Simulation summary

monoclinic SnPtS2Se2 [C2/m]
functional: PBE+D3(BJ)
remark: doubtful: the gap is so narrow that the bands may be inverted
CBM effective mass: 0.44 m_e